Si, S substitutional, charge +1, spin 1/2, about C3v symmetry, nucleus: S with 4 Si at 2.42 to 2.46 Å, part of the defect, 2.45 Å from the atom with the most spin / PBEsol on HSE06 geometries (remark: the isotropic part lacks core polarization) / A$_{iso}$(³³S): 262 MHz / anisotropic ³³S hyperfine parameter b (A∥ = a + 2b): 0.12 MHz
monoclinic HfO$_2$, S replacing O, charge -1, spin 1/2, on the O site with 3 Hf at a mean 2.08 Å, about C1 symmetry, nucleus: S with 3 Hf at 2.37 to 2.52 Å and 2 O at 2.66 to 2.70 Å, part of the defect, 2.39 Å from the atom with the most spin / DFT-HSE06 (remark: the isotropic part lacks core polarization) / A$_{iso}$(³³S): -3.72 MHz / anisotropic ³³S hyperfine parameter b (A∥ = a + 2b): -0.21 MHz
β-Si3N4 (P63/m), S on N's site, charge -2, spin 1/2, on the N site with 3 Si at a mean 1.74 Å, about C1 symmetry, nucleus: S with 2 Si at 2.21 to 2.22 Å, part of the defect, 2.21 Å from the atom with the most spin / r2SCAN on HSE06 geometries (remark: this charge is never the stable one; the isotropic part lacks core polarization) / A$_{iso}$(³³S): 8.85 MHz / anisotropic ³³S hyperfine parameter b (A∥ = a + 2b): 13.5 MHz